DFT (PBEsol) gives wurtzite AlN with Ga on 8.33% of the cation sites and Gd on 8.33% of the cation sites (stress-free, one quasi-random Al40Ga4Gd4N48 cell, uniform polarization reversal through the layered hexagonal structure) a spontaneous polarisation along c, taken as half the switched charge of 127.4 μC/cm².